Computed values

Task: estimate the DFT-PBEsol result for tetragonal Cd5S3Se2 (space group I-4m2) (uniaxially strained by -1% along [001]).
Answer: lowest optical phonon at the zone centre (negative if imaginary) 35.58 cm⁻¹

Task: estimate the hybrid DFT (HSE06) result for orthorhombic KLaSn2O6 (space group Imm2).
Answer: formation energy -2.14 eV/atom